MEAM (force field) gives orthorhombic MnCo7 (Cmm2) (uniaxial strain ∥ [100]: +2%) a strain energy of 2.870 meV atom⁻¹ and an applied uniaxial stress (σ > 0 for tension) of 4.059 GPa.